When a nearest-neighbor V_N–C_B pair in c-BN (lowest-energy structure taken separately for each charge) is calculated with HSE06 hybrid DFT (remark: not checked against measurements), the change in defect formation energy at -1.5% volumetric strain under hydrostatic deformation, charge state +1, Fermi level at the VBM is -66 meV, the change in defect formation energy at +1.5% volumetric strain under hydrostatic deformation, charge state +1, Fermi level at the VBM is 55 meV, the ΔEf at -2% biaxial strain in the (001) plane, lowest-energy defect orientation, q = +1, EF = E_VBM is -87 meV, the ΔEf at +2% biaxial strain in the (001) plane, lowest-energy defect orientation, q = +1, EF = E_VBM is 255 meV, the change in defect formation energy at -1% strain under uniaxial stress along [110] for charge state +1, most favorable orientation, Fermi level at the VBM is -48 meV and the change in defect formation energy at +1% strain under uniaxial stress along [110] for charge state +1, most favorable orientation, Fermi level at the VBM is 14 meV. When a nearest-neighbor Fᵢ–P_Si pair in low quartz (SiO₂) (charge +1, spin 1/2, about C1 symmetry, nucleus: Si with 4 O at 1.59 to 1.68 Å, 1.68 Å from the atom with the most spin) is calculated with HSE06 hybrid DFT (remark: HSE06, which gave the structure, may spread the hole too far; the isotropic part lacks core polarization), the ²⁹Si isotropic hyperfine coupling constant is 25.1 MHz and the anisotropic HF interaction constant b for ²⁹Si (defined by A∥ = a + 2b) is -1.05 MHz. We ran r²SCAN with half a core hole on a random O atom in a-In-Zn-O (cation ratio In:Zn = 1:3) (non-defective) (remark: such values missed their lab check; a learned potential made the glass) and found that its average centre of mass of the K-edge X-ray absorption spectra of the 6 oxygen atoms bound to 2 In and 2 Zn, taken between 528 and 548 eV with 1 eV broadening on an energy axis calibrated to the measured ZnO peak is 538.64 eV, its average centre of mass of the K-edge X-ray absorption spectra of the 3 oxygen atoms bound to 3 In and 1 Zn, taken between 528 and 548 eV with 1 eV broadening on an energy axis calibrated to the measured ZnO peak is 538.38 eV, its average centre of mass of the K-edge X-ray absorption spectra of the 11 oxygen atoms bound to 1 In and 3 Zn, taken between 528 and 548 eV with 1 eV broadening on an energy axis calibrated to the measured ZnO peak is 538.74 eV and its centroid of the O K-edge X-ray absorption spectrum between 528 and 548 eV, broadened by 1 eV, aligned to the experimental peak of ZnO and averaged over the 6 sites where O is coordinated by 4 Zn is 538.87 eV. When the reaction [C2H3O2]* + Ru(EtCp)2 → EtCp* + [C2H3O2]Ru(EtCp)* (Ru(EtCp)2 = bis(ethylcyclopentadienyl)ruthenium) at a full inhibitor layer of acetic acid (bound by AcOH → C2H3O2* + ½ H2; 6.7 per nm²) on bare copper(111) (1.48 nm² supercell) is calculated with optB88-vdW//r²SCAN+rVV10 (remark: not checked against measurements; a surface atom is drawn up, over an unknown barrier; from a constrained structure, not a true saddle), the transition-state level, with the zero of energy at the separated reactants is 3.62 eV and the surface reaction barrier starting from the adsorbed state is 4.28 eV. When a single Cu adatom on the Mo_0.75Ge_0.25 top layer of Mo(110) is calculated with r²SCAN+rVV10 (remark: the added element's arrangement is assumed), the ΔE for adatom–surface atom exchange is -0.086 eV. We ran r²SCAN+rVV10 on the removal of one surface atom as H2O(g) on hydroxylated bixbyite In2O3(111), with 3.4 bridging OH per nm², after adsorbing 3.4 HCl per nm² (1.78 nm² cell) (remark: not checked against measurements; a rebuilt layer, which a real surface needn't reach; an upper bound) and found that its ΔE_removal at the most favorable site found, with any ligands drawn from the surface is 0.90 eV. We ran r²SCAN with HSE06 band edges on Te_Si in Si (remark: such peaks were too low in GaN) and found that its photoluminescence peak energy for radiative recombination of a valence-band hole with the defect in charge state +1 is 0.59 eV. When the isolated neutral P–Cr diatomic system (zero of energy at infinitely separated atoms, lowest electronic state obtained) is calculated with scalar-relativistic ωB97M-V (remark: not checked against measurements), the potential energy of interaction with the atoms 0.5 Å apart is 761.7 eV, the potential energy of interaction with the atoms 0.6 Å apart is 450.3 eV, the potential energy of interaction with the atoms 0.7 Å apart is 282.4 eV, the potential energy of interaction with the atoms 0.8 Å apart is 172.7 eV, the potential energy of interaction with the atoms 0.9 Å apart is 104.0 eV and the potential energy of interaction with the atoms 1 Å apart is 63.54 eV. When gaseous GeCl(OEt)⁻ (doublet, anion of: chloro(ethoxo)germanium) is calculated with ωB97X-D3(BJ), the Ge partial atomic charge (Hirshfeld) is -0.18 e, the Cl partial atomic charge (Hirshfeld) is -0.41 e, the q_Hirshfeld(OEt) is -0.41 e, the net Hirshfeld spin population at the Ge site is 0.84, the net Hirshfeld spin population at the Cl site is 0.06 and the Hirshfeld spin population of the ethoxide ligand is 0.09. We ran DD-RSH-CAM on Ba_Zn in ZnInGaO₄ in R3m, no. 160 (remark: the host's gap may be too wide) and found that its donor level (+1/0) above Ev is 1.41 eV and its donor level (+1/0) below Ec is 3.06 eV. When Cl loss from adsorbed MoO(NH₃)Cl₄ to give MoO(NH₃)Cl₃* and Cl* on β-Mo₂N(001) with Mo/N termination is calculated with rev-vdW-DF2 (remark: this method missed its lab check), the forward barrier Ea,fwd, referenced to the adsorbed reactant is 0.53 eV. When gaseous [Y(OtBu)3]2 is calculated with PBE0-D3(BJ), the d_min(Y-O), central atom to ligand is 2.030 Å, the longest Y-O bond length, centre to ligand is 2.242 Å, the IAO net atomic charge on the central yttrium atom is 1.32 e, the central-atom Y charge from Bader charge analysis is 2.24 e and the M–M distance, where M is the central atom is 3.491 Å.